Q: What does GGA-PBEsol give for CuSc2Se (P21/m, #11) (remark: doubtful: it relaxed to a cell whose proportions differ from the given one's by over 8%)?
A: The density of states within about 0.4 eV of the Fermi level is 0.696 states/eV per atom.

Q: What does r2SCAN+D3(BJ)-ATM give for a (010) slab of C4Si3Ti (Cm, #8) (7.8 Å film)?
A: The surface energy is 2.5 J/m2.

Q: What does r²SCAN give for V_{Mo}^0 (next to 2 S and 4 Se) in Mo3NbS3Se5 (Cm, #8) (24-atom cell)?
A: The density of states within about 0.4 eV of the Fermi level is 0.452 states/eV per atom.

Task: estimate the optB86b-vdW result for Au2InPd (I-4m2, #119).
Answer: density of states within about 0.2 eV of the Fermi level 0.396 states/eV per atom and mean Fermi velocity 8.669 10⁵ m/s

Task: estimate the GGA-PBEsol result for Mn_{Fe} in CFe2Sn2Y2 (C2/m, #12) (1 in 8).
Answer: density of states within about 0.4 eV of the Fermi level 0.633 states/eV per atom, spin polarisation near the Fermi level -1.32 %, net spin moment of the cell 0.347 μB and largest spin moment on one atom 0.471 μB

Task: estimate the rMS-RPBEl result for Ga_{Si} (site 3 of 5) in C5Ge2Si5 (P3m1, #156) (1 in 20) (remark: doubtful: it includes the strain energy of another functional's geometry).
Answer: substitution energy -0.1 eV

Q: What does HSE06 give for stannite Cu2ZnGeSe4 (I-42m) (remark: doubtful: it includes the strain energy of another functional's geometry)?
A: The formation energy is -0.5 eV/atom.

Q: What does optB88-vdW give for In_{Ag} in AgGa2Se4 (P-42m, #111) (1 in 4) (remark: doubtful: it includes the strain energy of another functional's geometry)?
A: The substitution energy is -1.6 eV.

Q: What does GGA-PBEsol give for YGa4 (Imma) (remark: without LO-TO splitting)?
A: The highest zone-center phonon is 211 cm-1.

Q: What does r²SCAN give for Re_{W} in ZnWO4 (zinc tungstate) (P2/c, #13) (1 in 4)?
A: The net spin moment of the cell is 1 μB.

Task: estimate the r2SCAN-L result for Ga_{As}^0 (site 2 of 6) in As6Ga4In3P (P1, #1) (28-atom cell, from the pure elements) (remark: doubtful: it includes the strain energy of another functional's geometry).
Answer: formation energy 1.9 eV

Task: estimate the HSE06 result for Xe_{i}^0 in As2CdGeRb (P-1, #2) (40-atom cell, from the pure elements) (remark: doubtful: it includes the strain energy of another functional's geometry).
Answer: formation energy 2.9 eV